Computed values

r2SCAN+D3(BJ) predicts that tetragonal CuO2 (space group P42/mnm, no. 136) has a mass density of 5.713 g/cc, an average distance from each atom to its closest neighbor of 1.887 angstrom, a unit-cell parameter a of 4.342 angstrom, a c-axis length of 2.946 angstrom and a minimum Cu–neighbor distance d_min of 1.887 angstrom.
DFT (LDA) predicts that tetragonal Rh2CoPb (space group I4/mmm, no. 139) has a total magnetic moment per atom of 0.5 μB/atom.
PBEsol+D3(BJ) predicts that wurtzite CdS (space group P63mc) (+0.5% uniaxial strain along [1-100]) has a hole conductivity effective mass (directional harmonic mean) of 0.315 m_e. In the lab, unstrained CdS (P63mc) shows a hole mass of 0.8 m_e (300 K).
DFT-HSE06 gives cubic NiCu (space group Pm-3m, no. 221) (at the lattice parameters of IrCu) a total magnetic moment per atom of 0.4 μB/atom.
SevenNet-l3i5 (machine-learned potential) predicts that monoclinic CaSbO3 (space group C2/m, no. 12) (remark: without LO-TO splitting) has a highest optical phonon frequency at Γ of 610 cm⁻¹.
DFT-r2SCAN gives tetragonal Pt5Ni (space group P4/mmm, no. 123) (spins antiparallel between neighbouring (110) planes) (remark: doubtful: differences from other cells or methods may come from unequal k-meshes, smearings or other settings) a ΔE relative to the ferromagnetic (FM) start of 59.59 meV per Ni atom.
DFT-PBEsol gives triclinic BaGe7P10 (space group P1, no. 1) a volume of 21 Å^3/atom.
BEEF-vdW predicts that rhombohedral PbPtF6 (space group R-3m, no. 166) has a calculated minimum direct energy gap of 2.069 eV.